DFT results

Compound & Space group & System & Functional & γ$_{surf}$ [J/m^2] \\
\hline
zinc molybdenum oxide (ZnMoO$_{4}$) & P2/c, No. 13 & (010) surface & r²SCAN+rVV10 & 0.62 \\
ordered Zr$_{0.5}$Ti$_{0.5}$Si & Pmn2$_{1}$, No. 31 & (120) surface & DFT-r2SCAN & 1.57 \\